{"formula": "amorphous InGaZnO4", "case": "In atom (with a share of the trapped electrons; neighbours O at 2.15, 2.15, 2.22, 2.23 and 2.50 Å; nearest metal In at 2.98 Å; 2.0 Å from the defect) at an O vacancy with one H 4.1 Å away (charge -1; as H on metal; the missing O was bonded to 2 Ga and 1 Zn; the metals nearest to the vacant site are In at 2.0 Å, In at 2.1 Å, In at 2.4 Å, Ga at 2.8 Å and Ga at 3.5 Å)", "xc": "r2SCAN ΔSCF", "remark": "not checked against measurements; a learned potential made the glass; it may ionize in a larger cell; metals trap two of the electrons, and in HSE06 such forms are almost never as stable as charge +1; without the cell's charged background, about 0.2 eV higher per unit of positive charge", "XPS chemical shift ΔE_b of the In 3d level relative to its mean in the defect-free film [eV]": -0.43}
{"formula": "amorphous In-Ga-Zn oxide (In:Ga:Zn = 2:3:1)", "case": "metal with a share of the trapped electrons at an O vacancy (charge 0)", "xc": "LAK ΔSCF on r2SCAN geometries", "remark": "not checked against measurements; a learned potential made the glass; some sites may ionize in a larger cell; some sites include a lasting rearrangement of the glass", "avg. ΔBE(In 3d) (26 In sites, vs. mean In BE of the defect-free film) [eV]": -0.40, "lowest In 3d binding energy shift among 26 In sites with respect to the In average in the defect-free film [eV]": -1.16, "ΔBE(In 3d) relative to the In mean in the defect-free film (max of 26 In sites) [eV]": 0.12, "In 3d ΔBE spread (1σ over the 26 selected sites that are In) [eV]": 0.29, "mean In 3d binding energy of the 8 sites bound to 3 O minus that of all In atoms in the defect-free film [eV]": -0.46, "mean In 3d binding energy of the 13 sites bound to 4 O minus that of all In atoms in the defect-free film [eV]": -0.36}
{"formula": "amorphous indium gallium zinc oxide with an atomic ratio of In:Ga:Zn = 2:1:3", "case": "In atom (with a share of the trapped electrons; neighbours O at 2.20, 2.22, 2.23 and 2.48 Å; nearest metal Ga at 2.67 Å; 2.86 Å from the defect) at interstitial H (charge -1; as a hydroxyl; nearest metals In at 2.5 Å, In at 2.5 Å, Zn at 2.9 Å, In at 2.9 Å and Zn at 3.0 Å)", "xc": "LAK ΔSCF on r2SCAN geometries", "remark": "not checked against measurements; a learned potential made the glass; metals trap two of the electrons, and in HSE06 such forms are almost never as stable as charge +1; includes a lasting rearrangement of the glass; without the cell's charged background, about 0.2 eV higher per unit of positive charge", "XPS chemical shift ΔE_b of the In 3d level relative to its mean in the defect-free film [eV]": -0.04}
{"formula": "amorphous In-Ga oxide (In:Ga = 3:1)", "case": "In atom (with a share of the trapped electrons; neighbours O at 2.11, 2.17 and 2.19 Å; nearest metal In at 2.80 Å; 3.25 Å from the defect) at interstitial H (charge -1; as a hydroxyl; nearest metals In at 2.6 Å, In at 2.6 Å, In at 3.0 Å, In at 3.0 Å and Ga at 3.2 Å)", "xc": "LAK ΔSCF on r2SCAN geometries", "remark": "not checked against measurements; a learned potential made the glass; it may ionize in a larger cell; metals trap two of the electrons, and in HSE06 such forms are almost never as stable as charge +1; includes a lasting rearrangement of the glass; without the cell's charged background, about 0.2 eV higher per unit of positive charge", "XPS chemical shift ΔE_b of the In 3d level relative to its mean in the defect-free film [eV]": -0.50}
{"formula": "amorphous In-Ga-O with In:Ga = 1:1", "case": "In atom (with a share of the trapped electrons; neighbours O at 2.12, 2.14, 2.16, 2.18 and 2.20 Å; nearest metal Ga at 3.04 Å; 2.37 Å from the defect) at an O vacancy (charge 0; the missing O was bonded to 3 In and 1 Ga; nearest metals In at 1.7 Å, In at 2.0 Å, In at 2.4 Å, Ga at 2.4 Å and Ga at 3.4 Å)", "xc": "HSE06 ΔSCF on r2SCAN geometries", "remark": "not checked against measurements; a learned potential made the glass", "XPS chemical shift ΔE_b of the In 3d level relative to its mean in the defect-free film [eV]": -0.34}
{"formula": "amorphous In-Zn-O with In:Zn = 2:1", "case": "In atom (with a share of the trapped electrons; neighbours O at 2.15, 2.17, 2.35 and 2.47 Å; nearest metal Zn at 2.82 Å; 6.72 Å from the defect) at interstitial H (charge -1; as a hydroxyl; nearest metals Zn at 2.5 Å, In at 2.5 Å, Zn at 2.5 Å, In at 2.9 Å and Zn at 3.1 Å)", "xc": "LAK ΔSCF on r2SCAN geometries", "remark": "not checked against measurements; a learned potential made the glass; it may ionize in a larger cell; metals trap two of the electrons, and in HSE06 such forms are almost never as stable as charge +1; without the cell's charged background, about 0.2 eV higher per unit of positive charge", "XPS chemical shift ΔE_b of the In 3d level relative to its mean in the defect-free film [eV]": -0.71}
{"formula": "amorphous indium gallium zinc oxide with an atomic ratio of In:Ga:Zn = 1:1:2", "case": "In atom (neighbours O at 2.07, 2.12, 2.15, 2.22, 2.26 and 2.52 Å; nearest metal Zn at 3.12 Å), melt-quench model no. 8, without defects", "xc": "HSE06 ΔSCF on r2SCAN geometries", "remark": "not checked against measurements; a learned potential made the glass", "XPS chemical shift ΔE_b of the In 3d level relative to its mean in the defect-free film [eV]": -0.05}
{"formula": "amorphous indium gallium zinc oxide with an atomic ratio of In:Ga:Zn = 3:2:1", "case": "In atom (with a share of the trapped electrons; neighbours O at 2.14, 2.17, 2.21 and 2.37 Å; nearest metal Ga at 2.63 Å; 2.1 Å from the defect) at an O vacancy holding one H (charge -1; as H on metal; the missing O was bonded to 2 In, 1 Ga and 1 Zn; nearest metals Ga at 1.6 Å, In at 2.1 Å, In at 2.2 Å, Zn at 2.9 Å and Zn at 3.0 Å)", "xc": "r2SCAN ΔSCF", "remark": "not checked against measurements; a learned potential made the glass; it may ionize in a larger cell; metals trap two of the electrons, and in HSE06 such forms are almost never as stable as charge +1; without the cell's charged background, about 0.2 eV higher per unit of positive charge", "XPS chemical shift ΔE_b of the In 3d level relative to its mean in the defect-free film [eV]": -0.60}